- C₁₄H₁₄Cl₂N₄Zn (P2₁), (100) slab, H (out of CH₂) termination above H (out of NH), H, a half layer of C, C, N (out of NH), Cl, CH (out of CH₂) and CH₃, from the bulk band edges: HSE06 ionization potential 6.3 eV